First-principles data

B₆Co₂₁Mn₂ (Fm3̄m, No. 225), calculated at 600 K; r2SCAN; wavenumber below which modes carry 50% of the heat in a polycrystal with 100 nm grains 72 cm^-1; wavenumber below which modes carry 90% of the heat in a polycrystal with 100 nm grains 188 cm^-1
BiAlO3 (Pcca), at 600 K; r2SCAN; wavenumber below which modes carry 50% of the heat in a polycrystal with 100 nm grains 74 cm^-1; wavenumber below which modes carry 90% of the heat in a polycrystal with 100 nm grains 403 cm^-1
ordered BeGe₀.₅Si₀.₅N₂ (I4̄, No. 82); r2SCAN; Be-projected mean phonon frequency 619 cm^-1; Ge-projected mean phonon frequency 297 cm^-1; Si-projected mean phonon frequency 542 cm^-1; N-projected mean phonon frequency 660 cm^-1
trirutile zinc tantalate; r2SCAN; fixed-lattice el-ph contribution to dE_g/dT at 300 K -0.42 meV/K; band gap ZPR at fixed lattice parameters -471 meV; vibrational correction to the static bandgap at 300 K without lattice expansion -510 meV
C₈H₂₂Al₂F₂N₂O₈P₂ (P1̄, No. 2); r2SCAN+rVV10 and r2SCAN; wavenumber of the most intense infrared band 2984 cm^-1; integrated intensity of the strongest infrared absorption band 3720 km/mol; IR intensity summed over all modes 15744 km/mol; highest LO frequency of the IR-active modes 3147 cm^-1
Be₂CuGaS₄ (I4̄2m, No. 121); r2SCAN; phonon frequency ω of the mode with the highest Raman intensity 366 cm^-1; area % of the strongest Raman peak 40; Raman scattering efficiency of the most intense mode 860 ×10⁻⁹ per cm per sr; total Raman scattering efficiency 2100 ×10⁻⁹ per cm per sr; mean ε∞ 5.99
Ag2BeGeO4 (I-4); r2SCAN; rms displacement of O along c at 298 K 0.106 Å; rms displacement of O perpendicular to c at 298 K 0.093 Å
MgPd₂Sb₂Zr (I4̄2d, No. 122), calculated at 300 K; r2SCAN; median heat-carrier MFP 75 nm; median heat-carrier speed 2.4 km s⁻¹; median lifetime of heat-carrying phonons 27 ps
LaInO3 (P63/mmc), electrons; r2SCAN+SOC; thermopower S with 1e+18 carriers/cm³ at 600 K -469 μV K⁻¹; thermopower S with 1e+19 carriers/cm³ at 600 K -275 μV K⁻¹; thermopower S with 1e+20 carriers/cm³ at 600 K -110 μV K⁻¹
K₂PdS₂ (Immm, No. 71), calculated at 600 K; r2SCAN; κL along a 3.2 W/(m K); lattice thermal conductivity along the b axis 0.97 W/(m K); phonon thermal conductivity parallel to c 0.92 W/(m K)
B₂K₃Nb₃O₁₂ (P31m, No. 157); r2SCAN; closest B–O contact distance 1.37 Å; closest Nb–O contact distance 1.84 Å; closest K–O contact distance 2.76 Å
ZnSeO4 (Cmcm); r2SCAN; volume per atom 12.1 Å^3/atom